{"formula": "BeCuAgCl4", "sg": "I-4, no. 82", "xc": "HSE06", "remark": "doubtful: it includes the strain energy of another functional's geometry", "alloy formation enthalpy from the I-42m parent compounds BeCu2Cl4 and BeAg2Cl4 [meV per atom]": 1.176}